According to r²SCAN shifted to the HSE06 gap, BaCeTcN4 (space group P21/m) has a n (λ = 589 nm, E at 37° to c) of 2.48, a refractive index n<sub>b</sub> at 589 nm of 2.67 and a refractive index at 589 nm for light polarized at 21° to a of 3.06.
At the r²SCAN+rVV10 shifted to the HSE06 gap level, Rb<sub>2</sub>RuBr<sub>4</sub>F<sub>2</sub> (space group C2/m) shows a refractive index at 589 nm for light polarized at 48° to a of 1.75, a refractive index n<sub>b</sub> at 589 nm of 2.02 and a n (λ = 589 nm, E at 10° to c) of 2.04.
According to r²SCAN shifted to the HSE06 gap, RbC6O2Br4 (space group P212121) has an index of refraction for a-polarized light (589 nm) of 1.73, a refractive index n<sub>b</sub> at 589 nm of 1.93 and an index of refraction along c at a wavelength of 589 nm of 2.21.
At the r²SCAN+rVV10 shifted to the HSE06 gap level, CsCuBrCl (space group Cmcm) shows an index of refraction for a-polarized light (589 nm) of 1.91, a refractive index n<sub>b</sub> at 589 nm of 1.86 and an index of refraction along c at a wavelength of 589 nm of 1.84.
According to r²SCAN+rVV10 shifted to the HSE06 gap, Na<sub>2</sub>PbHgCl<sub>6</sub> (space group R3) has a refractive index for 589 nm light polarised normal to the c axis of 1.96 and an index of refraction along c at a wavelength of 589 nm of 1.95.
According to r²SCAN shifted to the HSE06 gap, Ca<sub>2</sub>Zn<sub>2</sub>As<sub>3</sub> (space group C2/m) has a refractive index n<sub>b</sub> at 589 nm of 3.56, a refractive index at 589 nm for light polarized at 7° to a of 3.63 and a refractive index approximately perpendicular to (001) at a wavelength of 589 nm of 4.09.
At the r²SCAN shifted to the HSE06 gap level, åkermanite-type Sr<sub>2</sub>CuSi<sub>2</sub>O<sub>7</sub> shows a refractive index for 589 nm light polarised normal to the c axis of 1.68 and an index of refraction along c at a wavelength of 589 nm of 1.64.
At the r²SCAN+rVV10 shifted to the HSE06 gap level, C<sub>16</sub>H<sub>12</sub>N<sub>2</sub> (space group P2<sub>1</sub>/c) shows a n (λ = 589 nm, E at 15° to c) of 1.59, a refractive index n<sub>b</sub> at 589 nm of 1.81 and a refractive index at 589 nm for light polarized at 43° to a of 2.21.
At the r²SCAN+rVV10 shifted to the HSE06 gap level, PbCN2 (space group Pnma) shows an index of refraction for a-polarized light (589 nm) of 2.97, a refractive index n<sub>b</sub> at 589 nm of 2.19 and an index of refraction along c at a wavelength of 589 nm of 2.34.
At the r²SCAN+rVV10 shifted to the HSE06 gap level, C12H14Cu3N16O6 (space group P-1) shows a refractive index at 589 nm for light polarized at 53° to a of 1.59, a n (λ = 589 nm, E at 36° to b) of 1.84 and a n (λ = 589 nm, E at 17° to c) of 2.18.
At the r²SCAN+rVV10 shifted to the HSE06 gap level, Ba3Mg2Bi4 (space group C2/m) shows a refractive index at 589 nm for light polarized at 17° to a of 3.29, a refractive index n<sub>b</sub> at 589 nm of 3.65 and a n (λ = 589 nm, E at 44° to c) of 3.94.
According to r²SCAN+U shifted to the HSE06 gap, Mn<sub>2</sub>TiF<sub>8</sub> (space group C2/m) has a n (λ = 589 nm, E at 29° to c) of 1.62, a refractive index n<sub>b</sub> at 589 nm of 1.66 and a refractive index at 589 nm for light polarized at 14° to a of 1.67.
According to r²SCAN+rVV10 shifted to the HSE06 gap, KLi2PSe4 (space group I-42m) has a refractive index for 589 nm light polarised normal to the c axis of 2.33 and an index of refraction along c at a wavelength of 589 nm of 2.28.
According to r²SCAN+rVV10 shifted to the HSE06 gap, C<sub>12</sub>H<sub>8</sub>BrCuN<sub>2</sub> (space group P-1) has a n (λ = 589 nm, E at 55° to b) of 1.76, a n (λ = 589 nm, E at 38° to b) of 2.11 and a n (λ = 589 nm, E at 47° to c) of 2.45.
According to r²SCAN shifted to the HSE06 gap, Sr(HF<sub>2</sub>)F (space group P2<sub>1</sub>/c) has a refractive index at 589 nm for light polarized at 7° to a of 1.39, a refractive index n<sub>b</sub> at 589 nm of 1.41 and a refractive index approximately perpendicular to (001) at a wavelength of 589 nm of 1.45. Experiment gives Sr(HF2)F (phase not stated) a refractive index of 1.437 (at 589 nm, middle principal value).
At the r²SCAN+rVV10 shifted to the HSE06 gap level, RbCaInBr6 (space group P-31c) shows a refractive index for 589 nm light polarised normal to the c axis of 1.81 and an index of refraction along c at a wavelength of 589 nm of 1.79.
At the r²SCAN+rVV10 shifted to the HSE06 gap level, KAgPuBr<sub>6</sub> (space group P-31c) shows a refractive index for 589 nm light polarised normal to the c axis of 1.73 and an index of refraction along c at a wavelength of 589 nm of 1.85.
At the r²SCAN+rVV10 shifted to the HSE06 gap level, holmium(III) bromide (space group C2/m) shows an index of refraction at 589 nm for light polarized perpendicular to the ab-plane of 1.89, an index of refraction for a-polarized light (589 nm) of 1.92 and a refractive index n<sub>b</sub> at 589 nm of 1.92.
At the r²SCAN+rVV10 shifted to the HSE06 gap level, ordered Mg<sub>0.5</sub>Hg<sub>0.5</sub>Se<sub>0.5</sub>S<sub>0.5</sub> (space group R3m) shows a refractive index for 589 nm light polarised normal to the c axis of 2.66 and an index of refraction along c at a wavelength of 589 nm of 2.72.
According to r²SCAN+rVV10 shifted to the HSE06 gap, C<sub>14</sub>H<sub>12</sub>MnN<sub>6</sub>O<sub>6</sub> (space group P2<sub>1</sub>/c) has a n (λ = 589 nm, E at 5° to c) of 1.71, a refractive index n<sub>b</sub> at 589 nm of 1.83 and a RI at 589 nm (almost normal to the bc plane) of 2.03.
At the r²SCAN+rVV10 shifted to the HSE06 gap level, Ca<sub>6</sub>Bi<sub>3</sub>As (space group P2<sub>1</sub>/c) shows a refractive index at 589 nm for light polarized at 9° to a of 3.80, a refractive index n<sub>b</sub> at 589 nm of 4.05 and a refractive index approximately perpendicular to (001) at a wavelength of 589 nm of 4.09.
According to r²SCAN shifted to the HSE06 gap, CsRbHgF6 (space group P3m1) has a refractive index for 589 nm light polarised normal to the c axis of 1.94 and an index of refraction along c at a wavelength of 589 nm of 1.82.
At the r²SCAN+U shifted to the HSE06 gap level, Cr(SO<sub>4</sub>)<sub>2</sub> (space group P1) shows a n (λ = 589 nm, E at 32° to c) of 1.05, a refractive index at 589 nm for light polarized at 25° to a of 1.31 and a n (λ = 589 nm, E at 33° to b) of 1.53.
At the r²SCAN+rVV10 shifted to the HSE06 gap level, H2Se (space group Pbcm) shows an index of refraction for a-polarized light (589 nm) of 1.91, a refractive index n<sub>b</sub> at 589 nm of 1.98 and an index of refraction along c at a wavelength of 589 nm of 1.95.
According to r²SCAN+U shifted to the HSE06 gap, vanadium(IV) oxide (space group Imm2) has an index of refraction for a-polarized light (589 nm) of 2.61, a refractive index n<sub>b</sub> at 589 nm of 4.92 and an index of refraction along c at a wavelength of 589 nm of 5.14. As measured, VO2 (P21/c) has a refractive index of 2.76 (at 3400 nm) and a refractive index of 2.59.
At the r²SCAN+rVV10 shifted to the HSE06 gap level, C<sub>4</sub>H<sub>14</sub>CoN<sub>2</sub>O<sub>6</sub>P<sub>2</sub> (space group C2/c) shows a RI at 589 nm (almost normal to the bc plane) of 1.54, a refractive index n<sub>b</sub> at 589 nm of 1.55 and a n (λ = 589 nm, E at 6° to c) of 1.56.
At the r²SCAN+rVV10 shifted to the HSE06 gap level, BaSnOTe (space group Pnma) shows an index of refraction for a-polarized light (589 nm) of 3.99, a refractive index n<sub>b</sub> at 589 nm of 5.15 and an index of refraction along c at a wavelength of 589 nm of 2.79.
According to r²SCAN+rVV10 shifted to the HSE06 gap, chloronitrobenzene (space group P-1) has a refractive index at 589 nm for light polarized at 30° to a of 1.51, a n (λ = 589 nm, E at 53° to b) of 1.89 and a n (λ = 589 nm, E at 39° to c) of 2.12.
At the r²SCAN shifted to the HSE06 gap + spin-orbit coupling level, Rb3AcBi2S6 (space group C2/m) shows an index of refraction at 589 nm for light polarized perpendicular to the ab-plane of 2.66, a refractive index n<sub>b</sub> at 589 nm of 2.97 and an index of refraction for a-polarized light (589 nm) of 2.98.
At the r²SCAN shifted to the HSE06 gap level, Cs<sub>2</sub>KZrF<sub>6</sub> (space group R-3) shows a refractive index for 589 nm light polarised normal to the c axis of 1.53 and an index of refraction along c at a wavelength of 589 nm of 1.78.
According to r²SCAN shifted to the HSE06 gap, reznitskyite (CaMgVO<sub>4</sub>F) has a RI at 589 nm (almost normal to the bc plane) of 1.87, a n (λ = 589 nm, E at 10° to c) of 1.87 and a refractive index n<sub>b</sub> at 589 nm of 1.92.
According to r²SCAN shifted to the HSE06 gap, CsPtAtO<sub>6</sub> (space group P312) has a refractive index for 589 nm light polarised normal to the c axis of 3.32 and an index of refraction along c at a wavelength of 589 nm of 2.02.